Calculated properties

## SnSb4Te7 in P-3m1, Ge substituting for Sb (site 1 of 2), 1 in 12
r²SCAN+rVV10 results
unit-cell parameter a: 4.286 Å
unit-cell parameter c: 24.14 Å
average distance from the dopant site to its 6 nearest neighbors: 3.028 Å
change in cell volume per atom: -1.636 %

## In2Ga2PAs3 in C2
r2SCAN results
unit-cell parameter a: 12.95 Å
unit-cell parameter b: 5.850 Å
unit-cell parameter c: 5.848 Å

## Nb4Ru5Ir in P-1, triclinic
r2SCAN results
unit-cell parameter a: 4.739 Å
unit-cell parameter b: 5.444 Å
unit-cell parameter c: 6.573 Å

## V4C2PS in P-6m2
r2SCAN results
unit-cell parameter a: 3.091 Å
unit-cell parameter c: 10.74 Å

## LaRuPdSi2 in I-4m2, tetragonal
r2SCAN results
unit-cell parameter a: 4.146 Å
unit-cell parameter c: 10.39 Å

## La3CoAl3Sn2 in P31m, trigonal
r2SCAN results
unit-cell parameter a: 7.496 Å
unit-cell parameter c: 4.504 Å

## Co2CuSi2 in P4/mbm, tetragonal, Ga incorporated on the Si sublattice (Ga_Si), 1 in 12
r2SCAN results
unit-cell parameter a: 6.564 Å
unit-cell parameter c: 2.580 Å
average distance from the dopant site to its 11 nearest neighbors: 2.481 Å
change in cell volume per atom: 0.887 %

## ZrVO4 in C2/m, monoclinic
HSE06 results
unit-cell parameter a: 12.73 Å
unit-cell parameter b: 3.859 Å
unit-cell parameter c: 6.665 Å